Simulation summary

Within HSE06, trigonal ScInW2O8 (P-3m1, no. 164) (at a pressure of 2 GPa) is found to have a calculated lowest direct bandgap of 4.019 eV.
Within PBEsol, cubic BP (-2.4% uniaxial strain parallel to [001]) is found to have an elastic strain energy of 6.555 meV/atom and a uniaxial stress σ (positive in tension) of -7.478 GPa.